DFT results

Compound	System	Method	Remark	Result
first transition state in the aqueous cleavage of the P-O bond of PO(OH)2-OPO(OH)2 (a cluster model of phosphosilicate glass) by HF2⁻	3 further explicit waters, etchant at 1 mol/L, associative path; at this point: P-F forms and H transfer	B3LYP-D4/C-PCM	-	P-O distance (bond to the leaving group) 1.653 Å; magnitude of the imaginary frequency 181 cm-1; P-F distance (forming bond) 2.073 Å; angle between the forming bond and the bond to the leaving group 169 degrees
the transition state in the aqueous cleavage of the P-O bond of PO(OH)2-OPO(OH)2 (a cluster model of phosphosilicate glass) by water (helped by H3PO4)	3 further explicit waters, etchant at 1 mol/L, direct path with no adduct; at this point: P-O forms, P-O breaks and 2 H transfers	B3LYP-D4/C-PCM	-	P-O distance (bond to the leaving group) 2.297 Å; magnitude of the imaginary frequency 187 cm-1; P-O distance (forming bond) 2.446 Å; angle between the forming bond and the bond to the leaving group 177 degrees
gaseous POBr3	name: tribromooxophosphorus	ωB97X-D3(BJ)	-	P-O distance 1.454 Å; P-Br distance (center to ligand) 2.164 Å; Br-P-Br angle 104 degrees; Br-P-O angle 115 degrees
transition state in the aqueous cleavage of the P-O bond of PO(OH)2-OSi(OH)3 (a cluster model of phosphosilicate glass) by H3PO4	3 further explicit waters, etchant at 1 mol/L, direct path with no adduct; at this point: P-O forms, P-O breaks and H transfer	B3LYP-D4/C-PCM	-	P-O distance (bond to the leaving group) 4.374 Å; magnitude of the imaginary frequency 173 cm-1; P-O distance (forming bond) 2.277 Å; angle between the forming bond and the bond to the leaving group 75 degrees
aqueous [PH(O)2-OPH(O)2]²⁻	reactant, before attack at the bond written as a dash	B3LYP-D4/C-PCM	continuum solvation is poor at so high a charge	P-O distance (bond to the leaving group) 1.640 Å
PH(O)(OCH2CH3)–OCH2CH3 in aqueous solution	reactant, before attack at the bond written as a dash	B3LYP-D4/C-PCM	-	P-O distance (bond to the leaving group) 1.584 Å
third transition state in the aqueous cleavage of the P-O bond of PO(OH)2-OSi(OH)3 (a cluster model of phosphosilicate glass) by water	3 further explicit waters, in pure water, associative path; at this point: P-O breaks and H transfer	B3LYP-D4/C-PCM	-	P-O distance (bond to the leaving group) 2.163 Å; magnitude of the imaginary frequency 176 cm-1
gaseous P(OMe)3⁺	doublet, cation of: trimethoxyphosphine	ωB97X-D3(BJ)	-	P-O distance (center to ligand) 1.549 Å; O-P-O angle 109 degrees
intermediate in the aqueous cleavage of the P-O bond of PO(OH)2-OPO(OH)2 (a cluster model of phosphosilicate glass) by acid hydrolysis with H3O⁺	3 further explicit waters, etchant at 1 mol/L, associative path; at this point: adduct	B3LYP-D4/C-PCM	-	P-O distance (bond to the leaving group) 1.693 Å
gaseous POBr	name: bromooxophosphorus	ωB97X-D3(BJ)	-	P-O distance 1.459 Å; P-Br distance 2.228 Å; Br-P-O angle 109 degrees
gaseous POF2⁻	singlet, anion of: difluorooxophosphorus	ωB97X-D3(BJ)	-	P-O distance 1.493 Å; P-F distance (center to ligand) 1.668 Å; F-P-F angle 92 degrees; F-P-O angle 105 degrees
intermediate in the aqueous cleavage of the P-O bond of PO(OH)2-OPO(OH)2 (a cluster model of phosphosilicate glass) by OH⁻	3 further explicit waters, etchant at 1 mol/L, dissociative path; at this point: with the bond broken and nothing in its place	B3LYP-D4/C-PCM	-	P-O distance (bond to the leaving group) 4.343 Å